Simulation summary

| formula | space group | system | functional | remark | work function Φ [eV] |
|---|---|---|---|---|---|
| tetragonal Sn2InCu(110) surface | P4/mmm | 9.1-Å-thick slab | HSE | - | 3.99 |
| orthorhombic NiNbB2(001) surface | Pnma | 12.2-Å-thick slab | HSE12 | - | 4.61 |
| tetragonal Pd2CoFe(100) surface | I4/mmm | 5.6-Å-thick slab | LDA | - | 4.86 |
| hexagonal Ni3C(11-20) surface | P6_322 | 9.0-Å-thick slab | GGA-PBEsol | - | 4.69 |
| monoclinic Pd8SbSe2(100) surface | C2/m | 13.9-Å-thick slab | LDA | - | 5.03 |
| tetragonal Cr4Mo(100) surface | I4/m | 9.7-Å-thick slab | BEEF-vdW | - | 4.50 |
| α′-InAg3(311) surface | Pm-3m | 3.7-Å-thick slab | r²SCAN | - | 4.17 |
| tetragonal PdCaBN(100) surface | P4/nmm | 13.1-Å-thick slab | GGA-PBEsol | doubtful | 3.40 |
| HgTi | - | (101) surface slab, thickness of about 14 Å, with substitution of the outermost Hg by Pd | HSE | doubtful | 3.84 |
| tetragonal GaCu4Y5(110) surface | P4/mmm | 7.3-Å-thick slab | GGA-PBEsol | - | 3.37 |
| rhombohedral Ga2Zn2Ca2Sr(11-20) surface | R-3m | 4.5-Å-thick slab | LDA | doubtful | 2.44 |
| tetragonal Al3CuRu(110) surface | I4mm | 8.8-Å-thick slab | LDA | - | 4.67 |
| Cr2Rh2C | - | (10-11) film, about 9 Å thick (on the ordered crystal's own axes), with Mo for the outermost Cr | HSE | - | 4.36 |
| SrMgPdSi2 | I-4m2 | (100) surface, 6.3 Å film | r²SCAN | - | 3.66 |
| Hf5Fe4Ga | P4/mmm | (110) surface, 8.8 Å film | HSE | doubtful | 4.22 |
| HfNb2Se6 | C2/m | sheet, 2 layers | rev-vdW-DF2 | - | 5.28 |
| orthorhombic BiPd2Sr(100) surface | Pna2_1 | 11.6-Å-thick slab | GGA-PBEsol | - | 2.87 |
| orthorhombic GaSrP(010) surface | Pnma | 9.1-Å-thick slab | r2SCAN+rVV10 | - | 3.35 |
| tetragonal Bi2RhY(100) surface | P4/nmm | 4.5-Å-thick slab | LDA | - | 4.32 |
| Mg4Co | C2/c | (001) surface, 7.8 Å film | r²SCAN | doubtful | 3.48 |
| orthorhombic Cu2AsSe2S(010) surface | Cmc2_1 | 3.7-Å-thick slab | GGA-PBEsol | - | 5.40 |
| rhombohedral GaCuPdCa(11-20) surface | R3m | 17.1-Å-thick slab | LDA | - | 4.13 |
| BaPdSbO6 | P312 | (11-20) surface, 10.5 Å film | GGA-PBEsol | - | 6.69 |
| ordered Ba0.5Sr0.5 | - | (001) surface slab, thickness of about 10 Å, with substitution of the outermost Sr by Eu | r²SCAN | - | 2.40 |